First-principles data

- ZrSn2Se6 (space group C2/m): LDA ΔE_f -0.62 eV atom⁻¹
- Sc2ZnAl3 (space group P63/mmc): r2SCAN ΔE_f -0.51 eV atom⁻¹
- HfTaTi₂N₂ (space group Pm): PBEsol ΔE_f -1.31 eV atom⁻¹
- Pb₂SnSSe₂ (space group Imm2): mBEEF ΔE_f -0.46 eV atom⁻¹
- La₂GaSn (space group Amm2): r2SCAN+D3(BJ) (remark: doubtful: it includes the strain energy of another functional's geometry) ΔE_f -0.84 eV atom⁻¹
- LiNb₃O₈ (space group Cm): r2SCAN ΔE_f -2.80 eV atom⁻¹
- Na2H2ClF3 (space group Pm): PBEsol ΔE_f -1.99 eV atom⁻¹
- RbKZn₂F₆ (space group Fm-3m): PET-MAD-S 1.6 (machine-learned potential) ΔE_f -2.85 eV atom⁻¹